We ran r²SCAN on a vacancy of O next to a vacancy of Si in ZrSiO4 in I41/amd (charge -2) (remark: such values missed their lab check) and found that its initial-state O 1s core-level binding-energy shift relative to the perfect crystal, averaged over 2 atoms 3.7 Å from the defect center is -0.30 eV, its initial-state ΔBE(O 1s) vs. defect-free crystal (single atom at r = 4.1 Å from defect center) is -0.65 eV and its initial-state O 1s core-level binding-energy shift relative to the perfect crystal, averaged over 2 atoms 4.6 Å from the defect center is -0.98 eV. When the reaction O-H* + AlEt3 → O-AlEt2* + C2H6 (AlEt3 = triethylaluminium) on amorphous SiO₂ with 4.1 OH/nm² (1.45 nm² supercell) is calculated with optB88-vdW//r2SCAN+rVV10 (remark: r2SCAN+rVV10 missed its lab check on barriers; one patch of a glass that a learned potential made; the slab has a lower form), the activation energy Ea referenced to the adsorbed state is 0.12 eV and the ETS relative to the separated reactants is -1.11 eV. When one H2S molecule on free-standing monolayer h-BN with a triangular nine-atom hole (six B and three N) whose 9 rim atoms each carry one H is calculated with RPBE-D3(0) on r2SCAN+rVV10 geometries (remark: r2SCAN+rVV10 missed its lab check on the few such cases measured; partly strain, at r2SCAN+rVV10's lattice constant; only a gas that has settled in a well meets a barrier), the permeation transition-state energy relative to the gas phase is -0.030 eV. When wurtzite-structure ZnO with 16.7% of its cation sites occupied by Mg ((0001) film, εxx = εyy = -2%, single SQS cell (Zn₄₀Mg₈O₄₈)) is calculated with GGA-PBEsol (remark: the same calculation in r2SCAN+rVV10 missed its lab check), the high-frequency relative permittivity ε∞ perpendicular to c is 4.53 and the ε∞ parallel to c is 4.69. When aluminum on the gallium site at the undissociated basal-plane screw dislocation in gallium mononitride (GaN) in P6₃mc, No. 186 (Burgers vector 1/3⟨11-20⟩, line along ⟨11-20⟩, core structure: shuffle set, in the middle of a six-membered ring, one defect per 12.7 Å of line) is calculated with r²SCAN, the shortest interatomic distance to Al at the core in charge state 0 is 1.87 Å, the q_Löwdin(Al) at the dislocation core, defect charge q = 0 is 1.10 e, the core-centre distance of the minimum-energy site, charge 0 is 4.0 Å and the excess Voronoi volume of its most stable site in the clean dislocation core, for charge state 0 is 0.1 %. We ran r²SCAN on a Zn atom (bonded to 5 O; to 4 O without the defect; 3.68 Å from the defect) at an O vacancy holding two H (charge +2; as one H on metal and a hydroxyl; the missing O was bonded to 2 In, 1 Ga and 1 Zn; nearest metals Ga at 1.9 Å, Zn at 2.1 Å, In at 2.3 Å, In at 2.5 Å and Zn at 3.3 Å) in amorphous InGaZnO₄ quenched at 3 K/ps (remark: such values missed their lab check; a learned potential made the glass) and found that its electric quadrupole interaction constant C_Q(⁶⁷Zn) is 31.8 MHz and its electric field gradient asymmetry parameter is 0.33. When the CF₃CHCF₃⁺ (isomerized) + OH + 2e⁻ channel in electron-impact ionization of gas-phase (CF₃)₂CHOH (parent molecule: hexafluoroisopropanol) is calculated with r2SCAN-D4//ωB97X-D3(BJ), the Eth (thermochemical, 0 K) is 13.17 eV. When scission of surface-bound TiH(NH₂)Cl into surface-bound TiHCl and NH₂ on the N/Ti termination of TiN(100) is calculated with harmonic transition-state theory on r2SCAN+rVV10//rev-vdW-DF2 (remark: the same calculation in rev-vdW-DF2 missed its lab check on barriers), the log10 k_fwd (s⁻¹) at 200 °C is -3.5, the log10 k_fwd (s⁻¹) at 300 °C is -0.7, the log10 k_fwd (s⁻¹) at 400 °C is 1.3 and the log10 of the reverse rate coefficient in s⁻¹ per surface site at 300 °C, for unit coverages of the reacting species is 10.9. When an O vacancy with added N near the interface of amorphous HfO2 on amorphous In3GaZn2O8 (2.9 Å into the amorphous In3GaZn2O8 from interface 1) is calculated with HSE (remark: one site in one model; the glass itself may hold the carrier; this method missed its lab check), the trap energy ET − EV for the +2/-1 transition, with respect to the a-In₃GaZn₂O₈ valence band is 1.53 eV. When a nearest-neighbor Fᵢ–Oᵢ pair in 4H-carborundum in P6₃mc, No. 186 (4H polytype, charge +1, on the C site with 4 Si at 1.88 to 1.90 Å, atom: C with 1 O at 1.40 Å, 1 F at 1.46 Å and 2 Si at 1.87 Å, 1.4 Å from the defect) is calculated with r2SCAN ΔSCF (remark: such values missed their lab check), the C 1s core-level shift relative to the same site in the perfect crystal is 4.86 eV, the C 1s XPS chemical shift vs. the mean of all carbon sites in the defect-free crystal is 4.84 eV, the initial-state term of ΔEB(C 1s) (defective minus perfect crystal, same site) is 4.26 eV and the core-hole screening component of the carbon 1s XPS chemical shift vs. the same crystallographic site in the defect-free crystal is 0.60 eV. When near-interfacial nitrogen vacancy in the Al₂O₃/GaN(0001) system (depth 1.5 Å in GaN, interface 1 = Ga-polar (0001) GaN meeting Al₂O₃, 4 Ga nearest neighbours) is calculated with HISS (remark: one site in one model; a metastable level in HSE06; the defect moves or rebonds away from this site; includes a wider rearrangement of the stack; not converged with the cell's size; the same calculation in HSE06 missed its lab check), the ε(+3/+2) − E_VBM, GaN is 2.59 eV. When the reaction SiMe3(NMe2) → SiC5H15N(H)* (in which the surface's O-H bond parts, with what it took from the surface in brackets; SiMe3(NMe2) = (dimethylamino)trimethylsilane) on a-WO₃ with 4.1 OH/nm² (W native oxide model) (1.46 nm² surface unit cell, gas-phase pressure of 10 Pa) is calculated with transition-state theory on ωB97M-V//r2SCAN+rVV10 (remark: r2SCAN+rVV10 missed its lab check on sticking probabilities; no saddle was found; one patch of a glass that a learned potential made; the product can fall back, so it assumes a further step that takes 1 s), the log10 of the net turnover frequency in s⁻¹ at 150 °C, neglecting competing reactions is 3.9, the log10 of the net turnover frequency in s⁻¹ at 250 °C, neglecting competing reactions is 0.5, the log10 of the net turnover frequency in s⁻¹ at 350 °C, neglecting competing reactions is -1.9 and the log10 of the net turnover frequency in s⁻¹ at 450 °C, neglecting competing reactions is -3.6. We ran transition-state theory on rev-vdW-DF2//r2SCAN+rVV10 (no better than guessing on published processes) on the initial uptake of (2,4-dimethylpentadienyl)(ethylcyclopentadienyl)ruthenium after the inhibitor aniline (100 Pa; a full layer wherever it stays) on bare TiN(100) versus amorphous SiO2 with 4.1 OH per nm² (precursor at 10 Pa) (remark: this method missed its lab check on sticking probabilities; first steps on ideal surfaces, not a film's selectivity; one patch of a glass that a learned potential made; the slab has a lower form; this approach missed its lab check on selectivity; uptake on SiO2 is rough; uptake on TiN(100) is rough) and found that its lg of the uptake rate on TiN(100) relative to that on SiO₂, at 250 °C is -47.9 and its lg of the uptake rate on TiN(100) relative to that on SiO₂, at 350 °C is -41.2. We ran ωB97M-V//ωB97X-D3(BJ) on the gas-phase ion-pair formation e⁻ + Ge(NMe2) → Ge⁺ + NMe2⁻ + e⁻ (remark: not checked against measurements) and found that its Eth (thermochemical, 0 K) is 10.32 eV. When the step in which adsorbed CH₃CHC(O)CHCHCHC and adsorbed O react to give adsorbed CH₂CHC(O)CHCHCHC and adsorbed OH on Rh(111) is calculated with RPBE//rev-vdW-DF2 (remark: the barrier may be too low, as DFT didn't follow the whole path), the activation energy Ea (reference: reactants adsorbed separately) is 1.26 eV. We ran ωB97M-V//ωB97X-D3(BJ) on the gas-phase dissociative electron attachment e⁻ + ZrHF → ZrH + F⁻ (remark: not checked against measurements; a ground state's spin is unsure) and found that its Eth (thermochemical, 0 K) is 3.46 eV. When an As_O center in ordered Hf₀.₅Zr₀.₅O₂ in P1̄, No. 2 (chemically ordered alloy, 2i lattice site, neighbour shell of 1 Hf, 2 Zr and 1 O with mean radius 2.20 Å, atoms exchanged with the pure elemental phases) is calculated with rev-vdW-DF2 with HSE06 band edges (remark: not checked against measurements), the formation energy with the Fermi level at midgap is 7.92 eV and the energetically most favorable charge state, Fermi level halfway between VBM and CBM is 1 e. We ran r2SCAN on r2SCAN+rVV10 geometries on an O atom (in ClMoO2; bonded to Mo, and to Ti of the surface) of the adsorbed product of the step MoO2Cl2 → MoO2Cl* + Cl* on bare anatase-phase TiO₂ (101) substrate (surface coverage 0.86 nm⁻²) (remark: the product may have lower forms) and found that its net Bader charge of the oxygen atom in the ground state is -0.94 e, its q_Bader(O) with the core hole (hole charge included) is -0.62 e and its core-hole-induced increase in the adsorbate's Bader electron count (overestimates CT) is 0.34. When wurtzite-structure Al₀.₆₇Sc₀.₃₃N with 2.08% of its cation sites occupied by Y (fully relaxed, one Al₃₁Sc₁₆YN₄₈ SQS, lowest unconstrained polarization switching pathway found for 48 f.u.) is calculated with r2SCAN+rVV10 (remark: not checked against measurements), the ferroelectric switching barrier is 64.6 meV per formula unit. We ran r2SCAN+rVV10 on MoCl5 adsorbed on a full inhibitor layer of methanesulfonic acid (bound by MeSO3H → CH3SO3* + ½ H2; 5.9 per nm²) on clean Mo(110) (1.54 nm² supercell) (remark: not checked against measurements; the adsorbed precursor is ionized, so this holds only at about one per cell) and found that its molecular E_ads, negative for exothermic adsorption is -1.52 eV. We ran r2SCAN+rVV10 on a 2-atom Ag cluster on bare GaAs(110) (lowest form found, unreacted with the surface) (remark: this method missed its lab check) and found that its cluster binding energy per atom vs. separated adatoms on the surface (positive = bound) is 0.47 eV, its reaction energy for cluster(N) → cluster(N−1) + isolated adatom, all adsorbed is 0.93 eV, its energy per atom relative to the bulk metal is 0.83 eV and its cluster binding energy per atom with respect to atoms in vacuum (> 0 if bound) is 2.34 eV. We ran r²SCAN on the antiphase boundary with (112) as its boundary plane in CuPd in Pm3̄m, No. 221 (rigid-body shift (1/2)[111̄]) (remark: this method missed its lab check) and found that its planar fault energy is 203 mJ/m². When the gas-phase dissociation MoO(acac)2⁺ → Mo(acac)2⁺ + O (acac: acetylacetonato) is calculated with ωB97M-V//ωB97X-D3(BJ) (remark: not checked against measurements; far from the other functionals), the reaction energy for dissociation at 0 K is 6.31 eV. When the second transition state in the aqueous cleavage of the Si-N bond of Si(OH)3-NHSi(OH)3 (a cluster model of silicon nitride) by acid hydrolysis with H3O⁺ (3 further explicit waters, etchant at 1 mol/L, associative path; at this point: Si-N breaks and H transfer) is calculated with ωB97M-V/SMD//B3LYP-D4, the Si–N(leaving group) Wiberg bond index is 0.37, the net atomic charge of the silicon centre from intrinsic atomic orbitals is 1.87 e and the IAO charge on the leaving N is -0.97 e. When low-k OSG Si-O scission by HF₂⁻(aq) with NH₄⁺(aq) (cluster model Si(CH₃)₃-OSiH₃) (3 more waters included explicitly, 1 mol dm⁻³ etchant with its components already associated, proceeds directly with no adduct) is calculated with PBE0-D3(BJ)/SMD//B3LYP-D4 (remark: this method missed its lab check), the Gibbs free energy of activation ΔG‡ at 25 °C for the greatest climb from the reactants or any previously reached minimum is 84.8 kJ/mol and the log10 of the reaction rate per bond in 1/s from the Eyring equation at 25 °C with the preassociated etchant complex at 1 M is -2.1. When a Crᵢ center in c-elemental silicon (net charge +1, spin state S = 5/2, defect symmetry ~Td) is calculated with r2SCAN on HSE06 geometries, the summed spin population Σρ(Cr) is 3.73 electrons and the summed spin population Σρ(Si) is 1.27 electrons. We ran ωB97X-D3(BJ) on the gas-phase protolysis MoO2I2 + CH3OH → MoO2(CH3O)I + HI and found that its entropy of the singlet transition state relative to the separated reactants at 298 K and 1 bar is -157.9 J/(mol K) and its ZPE contribution to ΔH‡ relative to the separated reactants on the singlet surface is -12.3 kJ/mol. When the step in which adsorbed CH₃CO and adsorbed O react to give adsorbed CH₂CO and adsorbed OH on Ru(0001) is calculated with optB88-vdW//rev-vdW-DF2 (remark: not checked against measurements), the energy of reaction with all species adsorbed separately is 0.60 eV. We ran r2SCAN molecular dynamics on one impact of a neutral 56 eV Ar atom on graphite(0001) (incident along the normal, aimed at a point 0.1 Å from the middle of the widest gap between the top atoms, on a line that passes 1.32 Å from C at the top and 1.36 Å from C at the top, slab at 0 K, at the moment of the greatest force on the projectile) (remark: one trajectory, not a mean) and found that its total force on the impinging particle is 37.2 eV/Å, its d(projectile–nearest C) is 1.75 Å and its depth of the incident particle beneath the highest host atom (negative when above) is -0.98 Å. When the F_Cu–P_Cu defect pair in copper (Cu) in Fm3̄m, No. 225 (supercell with 108 lattice sites) is calculated with PBEsol on rescaled r2SCAN geometries (remark: not checked against measurements; the two sharing one site, which wasn't tried, may be lower; only an order of magnitude, with no vibrational entropy), the log₁₀ Keq for the pairing reaction X + Y ⇌ XY at 100 °C (dilute limit, concentrations normalized per host atom) is 3.4 and the log₁₀ Keq for the pairing reaction X + Y ⇌ XY at 400 °C (dilute limit, concentrations normalized per host atom) is 1.8. We ran HSE06 ΔSCF on r2SCAN geometries on an In atom (neighbours O at 2.06, 2.12, 2.14, 2.14 and 2.19 Å; nearest metal Zn at 3.13 Å; 2.67 Å from the defect) at an O vacancy (charge +2; the missing O was bonded to 2 In, 1 Ga and 1 Zn; nearest metals In at 2.0 Å, Zn at 2.2 Å, Ga at 2.3 Å, In at 2.7 Å and Zn at 3.3 Å) in a-InGaZnO (In:Ga:Zn = 1:3:6) (remark: not checked against measurements; a learned potential made the glass; includes a lasting rearrangement of the glass; without the cell's charged background, about 0.2 eV higher per unit of positive charge) and found that its In 3d core-level binding energy shift relative to the In average in the defect-free film is 0.14 eV. When loss of neutral SiH₃ on electron ionization of gas-phase In(SiH₃) to leave In⁺ and 2 free electrons is calculated with CCSD(T)//ωB97X-D3(BJ) (remark: not checked against measurements), the Eth (thermochemical, 0 K) is 7.77 eV.